Within an optimally tuned hybrid (PBE-based), zircon-type LuVO$_4$ is found to have a tuned short-range Hartree–Fock exchange fraction of 23.1 % and a Wannier function spread (tuning orbital) of 1.10 Å².

Within r2SCAN+rVV10, La$_2$PdGa$_3$ (space group #26) is found to have a D$_{calc}$ of 7.43 g cm⁻³, an energy relative to competing phases of 50 meV atom⁻¹, a cohesive energy E$_c$ of 4.47 eV atom⁻¹ and a DOS at the Fermi level of 0.60 per eV per atom.

Within r2SCAN meta-GGA, Ca$_3$LaTe$_4$ (space group #221) is found to have a D$_{calc}$ of 4.85 g cm⁻³, an energy relative to competing phases of 31 meV atom⁻¹, a cohesive energy E$_c$ of 4.28 eV atom⁻¹ and a DOS at the Fermi level of 0.27 per eV per atom.

La$_2$HfPd$_9$ (space group #123) was studied in Ziman's formula (on r2SCAN's electron-phonon coupling, with PBEsol's spin-orbit correction), where its phonon-limited TCR at 300 K (r2SCAN, including any SOC correction) equals 0.349 % per K.

BiAlTeO$_6$ (space group #149) was studied in Boltzmann equation in r2SCAN, where its r2SCAN BTE coherent share of κ$_{lat}$ at 300 K equals 2.92 %, its r2SCAN Boltzmann-transport lattice thermal conductivity anisotropy (highest/lowest direction) at 300 K equals 1.39, its minimum principal component of κ$_{ph}$(300 K) from the BTE at the r²SCAN level equals 5.35 W m⁻¹ K⁻¹, its average relative linewidth ⟨Γ/ω⟩ at 300 K from the r2SCAN phonon Boltzmann equation equals 1.20 % and its average κ$_L$ (r2SCAN, 300 K) equals 6.73 W m⁻¹ K⁻¹.

Ca$_2$GeO$_4$ (space group #62) (temperature: 300) was studied in Boltzmann equation in PET-MAD, on a structure that the potential relaxed and DFT didn't, where its MLIP-BTE ⟨κ$_{lat}$⟩ at 300 K equals 6.72 W m⁻¹ K⁻¹, its κ$_L$ along the highest-κ$_L$ direction (BTE, MLIP, 300 K) equals 8.08 W m⁻¹ K⁻¹, its min. principal κ$_L$ (300 K, BTE, MLIP) equals 4.80 W m⁻¹ K⁻¹, its ratio of maximum to minimum directional lattice thermal conductivity at 300 K from the Boltzmann transport equation with a machine learning interatomic potential equals 1.68, its average isotopically pure lattice thermal conductivity at 300 K (BTE, machine-learning potential) equals 6.80 W m⁻¹ K⁻¹ and its average phonon linewidth as a percentage of frequency at 300 K from a BTE calculation with a machine learning potential (MLP) equals 1.64 %. As measured, Ca2GeO4 (cunyite, Pnma) has a thermal conductivity of 0.03 W/(cm K) (298 K, Cr4+-doped laser crystal).

Within r2SCAN meta-GGA, the (100) surface plane of spinel CdAl$_2$O$_4$ is found to have a γ$_{surf}$ of 1.45 J/m^2.

The (33$\bar{1}$) surface plane of MgBe$_2$Se$_3$ (space group #9) was studied in r2SCAN meta-GGA, where its γ$_{surf}$ equals 0.50 J/m^2.

La4Cu3Bi8 (space group P-4m2) was studied in r2SCAN, from the optical spectrum, where its intraband plasma frequency equals 4.22 eV.

Within PBEsol, with HSE06's band energies, MgCdZn$_2$S$_4$ (space group #121) is found to have a percentage of n-type resistivity due to acoustic-phonon scattering, rounded to the nearest 5% of 0.00 %, a τ$_m$ (electrons) of 42 fs, an electron mobility along the highest-mobility axis (full matrix elements) of 330 cm2/V·s, a magnitude of the Seebeck coefficient at an electron concentration of 10¹⁸ cm⁻³ in that model of 250 μV/K, a m*$_{DOS}$ (electrons, HSE06 bands) of 0.22 m0 and a basal-plane electron mobility (tetragonal, trigonal or hexagonal crystal) of 330 cm2/V·s.

Within r2SCAN+rVV10, the (100) surface plane of Cu$_2$SiTe$_3$ (space group #9) (remark: may be polar) is found to have a γ$_{surf}$ of 0.52 J/m^2.

The (01$\bar{1}$8) surface plane of Pr$_4$N$_3$ (space group #166) was studied in DFT (PBEsol), where its electron work function equals 2.35 eV.

TmCd$_2$ (space group #191) was studied in r2SCAN meta-GGA (remark: 4f levels left out), where its theoretical band gap E$_g$ equals 0.00 eV.

Within r2SCAN meta-GGA, cubic antiperovskite La$_3$AlN is found to have a volume of 26.5 Å^3/atom.

Si$_8$Te$_7$Se (space group #160) (temperature: 300) was studied in HSE06 hybrid DFT, where its Γ$_{4ph}$/Γ$_{total}$ of heat-carrying modes (300 K, BTE, HSE06) equals 8.7 % and its mean free path above which phonons carry half of the heat at 300 K (Boltzmann transport, HSE06) equals 28.9 nm.

Hg2ZnTe3 (space group Cc) was studied in r2SCAN meta-GGA, where its largest eigenvalue of κ$_{lat}$ (r2SCAN, phonon BTE, T = 300 K) equals 0.81 W m⁻¹ K⁻¹ and its fraction of bulk lattice thermal conductivity retained at a grain size of 50 nm at 300 K (r2SCAN) equals 54.7 %.

Ca$_3$MoO$_6$ (space group #148) was studied in r2SCAN meta-GGA, where its optical permittivity ε$_{opt}$ equals 4.00, its frequency of the lowest-lying optic mode at the zone centre equals 112 cm^-1 and its highest zone-centre phonon wavenumber with the longitudinal-optical (LO) correction equals 778 cm^-1.

Within r2SCAN, with independent particles, Y$_2$Os$_3$B$_5$ (space group #5) is found to have a film extinction coefficient at 365 nm of 2.10 and an index of refraction of the film at 365 nm of 3.16.

Within HSE06 hybrid DFT, K$_2$SbAs (space group #14) is found to have a theoretical band gap E$_g$ of 1.24 eV.

Within r2SCAN0, Tl3F5 (space group Pnma) is found to have a volume of 17.5 Å^3/atom.

Within r2SCAN, with a whole hole, BeSiAsP (space group Cc) (element: Be, hole: whole) is found to have a first-inflection energy of the beryllium K absorption edge with a full 1s core hole of 113.9 eV, a position of the first Be K-edge XANES peak (full core hole) of 115.7 eV, a Be K-edge XANES first-peak cross section (full core hole) of 5.490 Mb and a Be K-edge XANES main peak position with a full core hole of 115.7 eV.

Within r2SCAN meta-GGA, CsCdAsO$_4$ (space group #11) is found to have a bulk elastic modulus of 35 GPa.

YRhAl (space group #62) was studied in r2SCAN meta-GGA, where its phonon-limited resistivity at 300 K along the most conductive direction (r2SCAN, with any spin-orbit correction) equals 29.48 μΩ-cm.

Ho2TeSe2 (space group Fddd) (temperature: 300) was studied in Boltzmann equation in the hybrid HSE06, where its directionally averaged HSE06 κ$_L$ at 300 K equals 2.42 W m⁻¹ K⁻¹, its smallest eigenvalue of κ$_{lat}$ (HSE06, phonon BTE, T = 300 K) equals 2.19 W m⁻¹ K⁻¹, its ratio of largest to smallest principal lattice thermal conductivity at 300 K from the phonon Boltzmann equation at the HSE06 level equals 1.17, its mean relative phonon linewidth at 300 K (BTE, HSE06) equals 1.23 % and its coherence (tunnelling) conductivity normalised to total κ$_L$ at 300 K (HSE06 + BTE) equals 6.30 %.

Within r2SCAN meta-GGA, SrAlGeF (space group #156) is found to have a ΔH$_f$ of -1.78 eV atom⁻¹.

wurtzite-derived Mg$_2$SbN$_3$ (gap: HSE06, wavelength: 775, thickness: 500) was studied in an independent-particle absorption spectrum (r2SCAN, shifted to HSE06's gap), where its theoretical absorption onset offset E$_{onset}$ − E$_g$ equals 0.05 eV, its refractive index at 775 nm equals 2.23 and its birefringence (λ = 775 nm) equals 0.056.

Within r2SCAN+rVV10, the (10-11) surface of Nb8Fe (space group R-3) is found to have a γ$_{surf}$ of 2.71 J/m^2.

Within r2SCAN meta-GGA, the (101) surface of CoPtSn4 (space group P4/mmm) (no spin) is found to have an electron work function of 4.38 eV.

YNi$_3$ZnAl (space group #189) was studied in r2SCAN meta-GGA, where its ratio of the second-largest to the largest principal plasma energy equals 0.32, its flat-surface absorptance averaged over the solar spectrum equals 36 %, its visible light transmission (VLT) at 10 nm film thickness equals 28 %, its plasmonic figure of merit −ε′/ε″ at 633 nm equals 0.47, its reflectance R at λ = 633 nm equals 66 % and its polarization-dependent reflectance difference (633 nm) equals 11 points.

Ir$_5$Pt (space group #123) was studied in r2SCAN meta-GGA, where its ΔH$_f$ equals 0.03 eV atom⁻¹.

beta-Ga$_2$O$_3$ (space group #12) was studied in r2SCANh, where its theoretical minimum vertical gap between the valence and conduction bands equals 4.05 eV, its theoretical band gap with SOC equals 4.03 eV, its D$_{calc}$ equals 5.98 g cm⁻³ and its energy relative to competing phases equals -338 meV atom⁻¹. In experiments on it, the smallest direct gap is 4.9 eV (β, ARPES), the band gap is 4.9 eV (direct) and the density is 5.9 g/cm³ (β).

Within HSE06 hybrid DFT, Ge$_5$Te$_6$ (space group #15) is found to have a theoretical band gap E$_g$ of 0.50 eV.